Calculations on a single Mg-for-Si substitution 1.9 Å under the mixed Co–Si termination of CoSi₂(110) with rev-vdW-DF2 yield a height h of Mg above the top atoms of the bare surface of -1.86 angstrom, an off-center displacement of Mg of 0.01 angstrom, a shortest Mg–Co distance of 2.45 angstrom, a shortest Mg–Si distance of 2.63 angstrom, an AIM atomic charge q_Mg of 1.49 e and a largest atomic displacement in the host lattice of 0.18 angstrom.